Calculated properties

Crystal; Symmetry; Functional; Remark; Magnetic moment per atom [μ_B/atom]
BaHfSnTe5; Pm; r2SCAN; -; 0.00
rock-salt ScBi; Fm-3m; r2SCAN+rVV10; -; 0.00
GaGeBi2; P-3m1; r2SCAN+rVV10; -; 0.00
LiHoGe; P-62m; r2SCAN; 4f moments left out; 0.00
Y2Rh3AuHg2; P-4m2; r2SCAN+rVV10; -; 0.00
CaMgCo2Cu2; Imm2; r2SCAN; -; 0.00
Mn2CrSbS6; Cm; r2SCAN+rVV10; the magnetic order is undecided; 1.10
Sc5Si2Bi2; Cmce; r2SCAN+rVV10; -; 0.00
Ti2RuO6; P-42_1m; r2SCAN; -; 0.00
CaMoO3; P2_1/m; r2SCAN+rVV10; -; 0.00
Ni2TeS2; P-1; r2SCAN+rVV10; -; 0.04
LiMn2Zn; F-43m; r2SCAN; -; 0.01
CaSiAs2S6; P-1; r2SCAN; -; 0.00
CoInO2(TeO3); P2_1/c; r2SCAN+U+rVV10; -; 0.00
MnRhO2(SeO3); P-1; r2SCAN+U+rVV10; -; 0.00
AgScMoO5; C2/c; r2SCAN; -; 0.00